Simulation summary

1. La4Ni in No. 87: DFT (r2SCAN) ε2 at 3 eV excluding the intraband (Drude) term 11, ε2 at 5 eV excluding the intraband (Drude) term 4.0